Simulation summary

Within r²SCAN+rVV10, Cs2GdScSe4 [P-3m1] is found to have a distance between the nearest scandium and selenium atoms of 2.78 Å, a distance between the nearest gadolinium and selenium atoms of 2.88 Å and a distance between the nearest cesium and selenium atoms of 3.54 Å.